Computed values

ilmenite-type CdSnO3, Lu_Sn center, substitution level 1/8 / PET-OMat-S (machine-learned potential) / substitution energy -3.58 eV
TaSi2C3 in Cm, Hf_Ta center (site 2 of 2), substitution level 1/6 / r²SCAN+SOC / substitution energy -0.86 eV
Zr2Sn in P6_3/mmc, Mo_Zr center (11-fold site), substitution level 1/24 / r²SCAN+SOC (remark: doubtful: it includes the strain energy of another functional's geometry) / substitution energy 1.89 eV
Ga7P2As5 in I-4m2, Bi_As center (site 3 of 3), substitution level 1/10 / PET-MAD-S 1.6 (machine-learned potential) / substitution energy 1.28 eV
V3Mn4Si in R-3m, W substituting for V (8-fold site), 1 in 12 / DFT-r2SCAN (remark: doubtful) / substitution energy 0.96 eV
SrAuAs in P-6m2, Cu_Au center (site 2 of 2), substitution level 1/12 / DFT-PBEsol / substitution energy 0.44 eV
Ti2W3N5 in P-6m2, C_N center (site 2 of 3), substitution level 1/20 / DFT-HSE06 / substitution energy 0.75 eV
HfZr2Ti5N4 in Pmm2, O_N center (next to 1 Hf and 5 Ti), substitution level 1/12 / MACE-MPA-0 (machine-learned potential) / substitution energy -1.69 eV
Cu2TlInS4 in I-4, Ti substituting for In, 1 in 4 / DFT-r2SCAN / substitution energy -1.36 eV
Rb4AuICl2 in P2/m, S_Cl center (site 2 of 2), substitution level 1/8 / DFT-HSE06 / substitution energy 3.21 eV
RuAl5 in I4/mcm, Pd_Ru center, substitution level 1/8 / DFT-PBEsol / substitution energy -0.35 eV
AgCu2PS4 in Pmn2_1, Mn_P center, substitution level 1/4 / optB88-vdW (remark: doubtful: it includes the strain energy of another functional's geometry) / substitution energy -0.61 eV
CrTi2NbN4 in P2/m, Mo substituting for Nb, 1 in 4 / DFT-r2SCAN / substitution energy 1.43 eV
AgAlTe2 in I-42d, Ge substituting for Te, 1 in 16 / AM05 (remark: doubtful: it includes the strain energy of another functional's geometry) / substitution energy 1.99 eV
Cs2SnCl4Br2 in I4/mmm, O_Cl center, substitution level 1/16 / DFT-r2SCAN / substitution energy 1.91 eV
orpiment (As2S3) in P2_1/c, Sb_S center (site 1 of 3), substitution level 1/24 / HSE06+D3(BJ) (remark: doubtful: it includes the strain energy of another functional's geometry) / substitution energy 1.57 eV
CsNa2As in Pmmn, Li_Na center, substitution level 1/16 / DFT-r2SCAN / substitution energy -0.20 eV
monoclinic As2Se3 in P21/c, Pb substituting for As (site 2 of 2), 1 in 16 / MACE-MPA-0+D3(BJ) (machine-learned potential) (remark: doubtful: it relaxed to a cell whose proportions differ from the given one's by over 8%) / substitution energy -0.44 eV
In2SeS in P6_3mc, Ga_In center (site 1 of 4), substitution level 1/24 / SevenNet-0 (machine-learned potential) (remark: doubtful: it includes the strain energy of another functional's geometry) / substitution energy -0.15 eV
Ir3Si in I4/mcm, Sc_Ir center (13-fold site), substitution level 1/24 / r²SCAN+SOC (remark: doubtful: it includes the strain energy of another functional's geometry) / substitution energy -1.39 eV
Cd2Zn2SeTe3 in C2, I substituting for Te (site 1 of 2), 1 in 12 / vdW-DF-cx (remark: doubtful: it includes the strain energy of another functional's geometry) / substitution energy 0.55 eV
γ-Ge3N4 in Fd-3m, Ta substituting for Ge (4-fold site), 1 in 12 / DFT (LDA) (remark: doubtful: it includes the strain energy of another functional's geometry) / substitution energy -0.78 eV
Hf2GaC in R3m, Si substituting for Ga, 1 in 7 / r²SCAN+SOC (remark: doubtful: it includes the strain energy of another functional's geometry) / substitution energy 0.04 eV
Sr2In in P31m, Hg substituting for In (6-fold site), 1 in 9 / DFT-r2SCAN / substitution energy 0.03 eV